Calculations on Mg2Sc2Pd in I4/mmm with SevenNet-l3i5 (machine-learned potential) yield an elastic constant C$_{44}$ of 17.45 GPa, a Poisson's ratio (Hill) of 0.373, a polycrystalline longitudinal elastic wave velocity v$_{l}$ of 4.244 km/s, a v$_{t}$ (polycrystal) of 1.908 km/s and a θ$_{D}$ from the mean sound velocity of 229.9 K. With DFT-HSE06, we obtain for a neutral tungsten-site vacancy (next to 2 Ge and 8 Si) in ordered W$_{0.5}$Mo$_{0.5}$Ge$_{0.25}$Si$_{1.75}$ in Cm (relative to the pure elements, supercell of 36 atoms) (remark: doubtful: it includes the strain energy of another functional's geometry) an E$_{form}$ of 3.3 eV. Calculations on a (001) slab of AlKS$_{2}$ in C2/c (10.1 Å thick) with DFT (LDA) yield a computed minimum vertical band gap of 3.135 eV. With DFT-r2SCAN, we obtain for Ge$_{3}$C$_{5}$ in Cm an average distance from Ge to its 4 nearest neighbors of 1.947 Å and an average distance from C to its 4 nearest neighbors of 1.858 Å. With B3PW91, we obtain for a neutral sulfur-site vacancy in barium hafnium sulfide in R$\bar{3}$c (simulation box of 30 atoms) (remark: doubtful: the moment doesn't fit the electron count, so bands are partly filled on this k-mesh) a computed largest gap near E$_{F}$ of 1.894 eV, a computed highest occupied to lowest unoccupied eigenvalue gap of 0.000 eV, a net spin magnetisation per cell of 1 μ_B and a maximum site-projected spin moment of 0.178 μ_B. Calculations on GaB$_{3}$N$_{4}$ in P$\bar{4}$3m with DFT-PBEsol yield a volume of 7 Å3/atom. Calculations on a neutral copper-on-gallium antisite (8-fold site) in Ga$_{2}$Cu$_{5}$Mg in P4/mmm (simulation box of 32 atoms) with DFT-r2SCAN yield a DOS within ~0.4 eV of E$_{F}$ of 0.265 states/eV per atom. Calculations on ordered Rb$_{0.5}$K$_{1.5}$NaAs in P3m1 with DFT-r2SCAN yield an E$_{form}$ of -0.5 eV/atom. Calculations on a (100) slab of Ru$_{2}$MgGe$_{2}$ in I4/mmm (4.2 Å thick) with DFT-r2SCAN yield an avg. NN distance r$_{NN}$ of 2.487 Å, a distance between the top and bottom atomic planes of the slab of 2.936 Å and a minimum interatomic distance of 2.441 Å. With DFT-HSE06, we obtain for a (110) slab of InCuRhNb in F$\bar{4}$3m (6.7 Å thick) (remark: doubtful: it includes the strain energy of another functional's geometry) a surface formation energy of 1.8 J/m². With HSE06@PBE, we obtain for a 2D form of ordered Sb$_{2}$S$_{1.5}$Se$_{1.5}$ in Pmc2$_{1}$ (number of layers: 2) (remark: doubtful) an electron affinity χ of 4.2 eV. Calculations on a (010) slab of HT-PtTiGe in Pnma (3.9 Å thick) with DFT (LDA) (remark: doubtful: it includes the strain energy of another functional's geometry) yield a surface formation energy of 2.0 J/m². With HSE03, we obtain for a (110) slab of gallium vanadate in Cmcm (9.2 Å thick) a computed minimum vertical band gap of 1.558 eV. With DFT (LDA), we obtain for KIn2F7 in Cmmm (remark: doubtful: it includes the strain energy of another functional's geometry) an E$_{form}$ of -2.8 eV/atom. Calculations on Ga2In8As3PSb6 in Pm with PET-MAD-S 1.6 (machine-learned potential) yield a polycrystalline longitudinal elastic wave velocity v$_{l}$ of 3.798 km/s, a v$_{t}$ (polycrystal) of 2.049 km/s and a θ$_{D}$ from the mean sound velocity of 217.2 K. With DFT-PBEsol, we obtain for a neutral Si vacancy (next to 6 Hf and 3 Ti) in HfTiSi in P31m (27-atom cell) a DOS within ~0.4 eV of E$_{F}$ of 0.736 states/eV per atom. Calculations on ordered Zn$_{1.5}$Hg$_{0.5}$GeTe$_{4}$ in C2 with optB88-vdW (remark: doubtful: the gap is so narrow that the bands may be crossed or inverted) yield a computed electronic band gap of 0.1 eV. With HISS, we obtain for InBi$_{3}$O$_{6}$ in R$\bar{3}$ a computed largest gap near E$_{F}$ of 3.979 eV and a computed highest occupied to lowest unoccupied eigenvalue gap of 3.979 eV. Calculations on ordered CaAl$_{0.25}$Ga$_{0.75}$AsO in Cm with HISS yield a harmonic mean of the directional hole effective masses of 0.248 m0. Calculations on Sn$_{2}$Sb$_{3}$O$_{10}$ in C2/m with SevenNet-l3i5 (machine-learned potential) yield a volume of 14 Å3/atom. Calculations on a neutral Cu-on-Ni antisite (site 1 of 3) in CoNi3Cu2Al6 in Amm2 (24-atom cell) with TM yield a DOS within ~0.4 eV of E$_{F}$ of 0.351 states/eV per atom and a degree of spin polarisation around E$_{F}$ of -3.50 %. With DFT-r2SCAN, we obtain for ordered Ba$_{0.5}$Sr$_{0.5}$La$_{4}$Mg in I4/mmm a theoretical density of 4.991 g cm⁻³, an avg. NN distance r$_{NN}$ of 3.602 Å, a unit-cell edge length a of 5.449 Å, a lattice constant c of 31.04 Å, an average distance from Sr to its 12 nearest neighbors of 4.059 Å and an average distance from Ba to its 12 nearest neighbors of 4.059 Å. Calculations on the (010) surface of Cs2TlAs in P21/m (5.0 Å film) with HSE12s yield an electron affinity χ of 0.9 eV. Calculations on Ga$_{3}$Cu$_{4}$MgCa$_{2}$ in C222 with DFT-PBEsol yield a DOS within ~0.4 eV of E$_{F}$ of 0.464 states/eV per atom.